r2SCAN+rVV10 predicts that one N2 molecule in porous organosilicate glass (SiCOH) with two methyl groups to three Si (modelled as Si27C18O45H54) (at one cell's lowest site, centred 3.17 Å from the nearest atom of the undisturbed glass, closest contact N to H 2.91 Å, at rest) (remark: the glass is a bond-switching model) has a QTAIM charge of the molecule of -0.01 e, an intramolecular bond length of 1.111 Å, a largest atomic displacement u_max (glass atoms only) of 0.10 Å and a distortion energy of the glass matrix of 0.00 eV.

r2SCAN+rVV10 predicts that one HCl molecule in a-SiO2 after densification (most stable site in a single supercell, center 3.01 Å from the nearest unperturbed host atom, shortest guest–host distance d(H–O) = 2.04 Å, static) (remark: the glass is a bond-switching model; for the intact gas, which may also react with the glass) has a QTAIM charge of the molecule of 0.01 e, an intramolecular bond length of 1.290 Å, a largest atomic displacement u_max (glass atoms only) of 0.11 Å and a distortion energy of the glass matrix of 0.05 eV.

r2SCAN+rVV10 gives one Cl2 molecule in FSG (SiOF) with 7 at.% F (modeled as Si36F8O68) (at the top of the barrier for crossing a ring of 8 Si and 8 O at one periodic cell's bottleneck, centred 2.44 Å from the nearest atom of the undisturbed structure, closest gas–glass contact Cl–O 2.84 Å) (remark: the glass is a bond-switching model) a QTAIM charge of the molecule of 0.00 e, an intramolecular bond length of 1.974 Å, a largest atomic displacement u_max (glass atoms only) of 0.53 Å and a distortion energy of the glass matrix of 0.59 eV.

r2SCAN+rVV10 gives one N2 molecule in hydrogenated amorphous silicon carbonitride (SiCN:H) with 21% H (modelled as Si46N32C26H28) (at one cell's lowest site, centred 2.36 Å from the nearest atom of the undisturbed glass, closest contact N to H 2.20 Å, at rest) (remark: the glass is a bond-switching model; for the intact gas, which may also react with the glass) a QTAIM charge of the molecule of -0.03 e, an intramolecular bond length of 1.112 Å, a largest atomic displacement u_max (glass atoms only) of 0.07 Å and a distortion energy of the glass matrix of 0.01 eV.

r2SCAN+rVV10 gives one CH4 molecule in a-SiBCN containing 8 at.% H (Si28B24N54C8H10 cell) (lowest-energy interstitial site of one cell, centre 3.09 Å from the nearest pristine host atom, shortest nonbonded contact H···H 2.58 Å, static configuration) (remark: the glass is a bond-switching model; for the intact gas, which may also react with the glass) a QTAIM charge of the molecule of -0.01 e, a maximum bond length in the molecule of 1.095 Å, a largest atomic displacement u_max (glass atoms only) of 0.02 Å and a distortion energy of the glass matrix of 0.00 eV.

r2SCAN+rVV10 predicts that one HF molecule in BPSG (Si28B6P4O75 model, Si:B:P = 14:3:2) (most stable site in a single supercell, center 2.1 Å from the nearest unperturbed host atom, shortest guest–host distance d(H–O) = 1.39 Å, static) (remark: the glass is a bond-switching model; for the intact gas, which may also react with the glass) has a QTAIM charge of the molecule of -0.06 e, an intramolecular bond length of 1.000 Å, a largest atomic displacement u_max (glass atoms only) of 0.26 Å and a distortion energy of the glass matrix of 0.25 eV.

r2SCAN+rVV10 predicts that one N2 molecule in a-SiOCN containing 11 at.% H (Si40O40N18C10H14 cell) (at one cell's bottleneck, in a ring of 7 Si, 2 N and 5 O atoms, centred 1.76 Å from the nearest atom of the undisturbed glass, closest contact N to O 2.38 Å, at the transition state) (remark: the glass is a bond-switching model; for the intact gas, which may also react with the glass) has a QTAIM charge of the molecule of -0.04 e, an intramolecular bond length of 1.112 Å, a largest atomic displacement u_max (glass atoms only) of 1.42 Å and a distortion energy of the glass matrix of 0.96 eV.

r2SCAN+rVV10 gives one Cl2 molecule in PSG with a 1:8 P:Si atomic ratio (modeled as Si32P4O74) (most stable site in a single supercell, center 3.07 Å from the nearest unperturbed host atom, shortest guest–host distance d(Cl–O) = 3.00 Å, static) (remark: the glass is a bond-switching model) a QTAIM charge of the molecule of 0.00 e, an intramolecular bond length of 1.981 Å, a largest atomic displacement u_max (glass atoms only) of 0.08 Å and a distortion energy of the glass matrix of 0.03 eV.

r2SCAN+rVV10 predicts that one triplet O2 molecule in amorphous Si4O5N2 (at one cell's bottleneck, in a ring of 6 Si, 1 N and 5 O atoms, centred 2.01 Å from the nearest atom of the undisturbed glass, closest contact O to O 2.48 Å, at the transition state) (remark: a learned potential made the glass; the search can miss sites where the gas takes an electron or reacts) has a QTAIM charge of the molecule of -0.06 e, a fraction of the free-molecule spin retained on the molecule of 0.97, an intramolecular bond length of 1.228 Å, a largest atomic displacement u_max (glass atoms only) of 0.45 Å and a distortion energy of the glass matrix of 0.49 eV.

r2SCAN+rVV10 gives one HF molecule in sp²-bonded amorphous phase of BN (most stable site in a single supercell, center 2.67 Å from the nearest unperturbed host atom, shortest guest–host distance d(H–N) = 1.68 Å, static) (remark: the glass is a bond-switching model; for the intact gas, which may also react with the glass) a QTAIM charge of the molecule of -0.09 e, an intramolecular bond length of 0.974 Å, a largest atomic displacement u_max (glass atoms only) of 0.09 Å and a distortion energy of the glass matrix of 0.06 eV.

r2SCAN+rVV10 predicts that one H2O molecule in organosilicate glass (SiCOH) with CH2 as a quarter of its bridges (modelled as Si32C16O48H32) (at one cell's bottleneck, in a ring of 7 Si and 7 O atoms, centred 2.32 Å from the nearest atom of the undisturbed glass, closest contact H to O 1.78 Å, at the transition state) (remark: the glass is a bond-switching model) has a QTAIM charge of the molecule of -0.02 e, a maximum bond length in the molecule of 0.969 Å, a largest atomic displacement u_max (glass atoms only) of 0.37 Å and a distortion energy of the glass matrix of 0.29 eV.

r2SCAN+rVV10 gives one H2O molecule in amorphous SiO2 (OH/Si = 1/6, modeled as Si36O75H6) (most stable site in a single supercell, center 2.41 Å from the nearest unperturbed host atom, shortest guest–host distance d(O–H) = 1.65 Å, static) (remark: the glass is a bond-switching model) a QTAIM charge of the molecule of 0.02 e, a maximum bond length in the molecule of 0.979 Å, a largest atomic displacement u_max (glass atoms only) of 1.03 Å and a distortion energy of the glass matrix of 0.13 eV.